DFT results

We ran PET-MAD-S 1.6+D3(BJ) (machine-learned potential) on a neutral In vacancy (V_In) (next to 1 In and 3 Se) in ordered InSe₀.₅S₀.₅ (R3m, #160) (pure-element reservoirs, 28-atom supercell) and found that its formation energy is 2.39 eV. When a neutral O vacancy (V_O) (site 2 of 4) in NiLiP₂O₇ (C2, #5) (pure-element reservoirs, 33-atom supercell) is calculated with WC (remark: doubtful: it includes the strain energy of another functional's geometry), the formation energy is 1.41 eV. We ran rev-vdW-DF2 on a neutral S vacancy (V_S) in PdSeS (Pca2₁, #29) (pure-element reservoirs, 24-atom supercell) and found that its formation energy is 1.84 eV. We ran DFT (PBEsol) on a neutral Cs vacancy (V_Cs) in IrLiCs₂C₆N₆ (Fm3̄m, #225) (pure-element reservoirs, 32-atom supercell) and found that its formation energy is 5.27 eV. When a neutral As vacancy (V_As) in antimony arsenide (SbAs) (R3m, #160) (32-atom cell, As-rich growth conditions) is calculated with DFT (LDA), the formation energy is 1.47 eV. We ran DFT (PBE) on a neutral Mo vacancy (V_Mo) in MoTaSe₄ (P6̄m2, #187) (pure-element reservoirs, 24-atom supercell) (remark: doubtful: it includes the strain energy of another functional's geometry) and found that its formation energy is 4.99 eV. When a neutral K vacancy in KNiPS4 (P42/mnm) (28-atom cell, from the pure elements) is calculated with WC (remark: doubtful: it includes the strain energy of another functional's geometry), the formation energy is 3.29 eV. We ran DFT (PBE) on a neutral Al-on-In antisite (site 1 of 2) in In3AlAs4 (Pmm2) (32-atom cell, from the pure elements) and found that its formation energy is -0.41 eV. We ran DFT (LDA) on a neutral Si vacancy in willemite-II Si3N4 (I-43d) (28-atom cell, N-rich) (remark: doubtful: it includes the strain energy of another functional's geometry) and found that its formation energy is 8.09 eV. We ran MACE-MPA-0 (machine-learned potential) on a neutral N vacancy (V_N) in inverse perovskite InLa₃N (pure-element reservoirs, 40-atom supercell) and found that its formation energy is 3.48 eV. When a neutral Si vacancy (V_Si) (site 3 of 3) in ordered Ge₁.₅Si₁.₅N₄ (Pm, #6) (pure-element reservoirs, 28-atom supercell) is calculated with DFT (PBEsol), the formation energy is 11.64 eV. When a neutral K vacancy (next to 4 Ag, 4 Se and 1 Te) in K2Ag2SeTe (P4mm) (24-atom cell, from the pure elements) is calculated with PET-MAD-S 1.6 (machine-learned potential), the formation energy is 2.39 eV. We ran DFT (PBE) on the neutral Zr self-interstitial (Zrᵢ) in ordered Hf₀.₇₅Zr₀.₂₅O₂ (Pmm2, #25) (pure-element reservoirs, 24-atom supercell) and found that its formation energy is 3.77 eV. We ran DFT (PBE) on a neutral N vacancy (V_N) (site 2 of 3) in Ta₂Mo₂CN₃ (P3m1, #156) (pure-element reservoirs, 32-atom supercell) and found that its formation energy is 3.05 eV. When a neutral Al antisite on the Ga site (Al_Ga) in Al₂GaInO₆ (R3, #146) (pure-element reservoirs, 40-atom supercell) is calculated with rev-vdW-DF2 (remark: doubtful: it includes the strain energy of another functional's geometry), the formation energy is -3.29 eV. When a neutral Al vacancy (V_Al) (next to 6 Al, 1 Cu and 4 Ni) in Al₅Cu₂Ni₂Pt (P3m1, #156) (pure-element reservoirs, 30-atom supercell) is calculated with DFT (r2SCAN) (remark: doubtful: it includes the strain energy of another functional's geometry), the formation energy is 2.68 eV.